DFT results

1. hexagonal Ge2RhSc3Zn3 (P-62m, #189): r2SCAN meta-GGA quadrupole coupling size (Ge) 33.7 MHz, highest NQR line (Ge) 5.62 MHz
2. monoclinic CaI3Li (P21/m, #11): r²SCAN+rVV10 quadrupole coupling size (Ca) 0.397 MHz, highest NQR line (Ca) 0.079 MHz
3. hexagonal Ir4LaZn (P-6m2, #187): r2SCAN meta-GGA quadrupole coupling size (Zn) 30.3 MHz, highest NQR line (Zn) 9.08 MHz
4. Ca2NiTeO6 (P21/c): r²SCAN+U quadrupole coupling size (Ni) 3.05 MHz, highest NQR line (Ni) 1.57 MHz, field gradient Vzz (Te) -1.16 ×10²¹ V/m², field gradient's asymmetry (Te) 0.54